First-principles data

1. Cd1 Pb1 Se3 Sn2 Te1 (Fmmm): HSE06 hybrid DFT (remark: doubtful: it includes the strain energy of another functional's geometry) ΔE vs. Pmmm order 3.606 meV per atom